Simulation summary

crystal	space group	method	first-step mass gain due to Ni uptake [%]
La₂O	Fd3̄m	r²SCAN	8.9
rutile NbO₂	-	r²SCAN	40.5